{"formula": "GaAl7N8", "sg": "Cm", "case": "Re on Ga's site, an ordered alloy", "xc": "HSE", "distance from the Re atom to its nearest neighbour, N (charge -2) [Å]": 1.85, "displacement of the Re atom from the lattice site (charge -2) [Å]": 0.62}